DFT results

| Formula | Space group | Theory | Energy of mixing from MgCdGe2As4 and MgCdGe2Bi4 in the I-4 structure [meV/atom] |
|---|---|---|---|
| MgCdGe2BiAs3 | P1 | LDA | 17.80 |
| MgCdGe2Bi2As2 | C2 | LDA | 30.11 |